First-principles data

At the r²SCAN+rVV10 level, Y2IrTe in R-3m shows a formation energy of -1.2 eV/atom.